We ran DFT (PBEsol) on FeNbO6Pb2 (space group P4/mmm, No. 123) (remark: doubtful) and found that its c-axis lattice parameter is 7.907 Å and its maximum first-shell O–neighbour separation r_max is 1.980 Å.
We ran DFT (PBE) on Mg14AlSb (space group P-6m2) (-2.4% biaxial strain in the (10-10) plane) and found that its c-axis lattice parameter is 9.901 Å, its density is 2.319 g/cc, its nearest-neighbor distance averaged over all atoms is 3.059 Å, its shortest Mg–neighbor distance in the first coordination shell is 3.036 Å, its maximum first-shell Mg–neighbour separation r_max is 3.266 Å and its strain perpendicular to the (10-10) plane is 2.230 %.